Simulation summary

HSE06+D3(BJ) predicts that DyGeTe3 [P-31m] has a calculated Eg of 0.00 eV.